formula; symmetry; method; net magnetization [μB per atom]
RhFeTi2; P4/mmm, tetragonal; r²SCAN; 0.16
ZnNi6P; R-3m, rhombohedral; r²SCAN; 0.00
Co2VScSb2; Pmn21, orthorhombic; r²SCAN; 0.00
Co2MgF6; R3, rhombohedral; r2SCAN+U; 0.00
PtSr3KO6; R-3c, rhombohedral; r²SCAN; 0.09
FeZnCs6O5; Cm, monoclinic; r2SCAN+U+rVV10; 0.00
In4SbS8; Cm; r2SCAN+rVV10; 0.08
AlScMnS4; Imma, orthorhombic; r²SCAN; 0.00